First-principles data

Crystal	Space group	Case	Method	Cell volume per atom [Å³/atom]
Mo1 Si4 Ta1 V2	No. 47	at a pressure of 4 GPa	PET-OMat-S (machine-learned potential)	13.8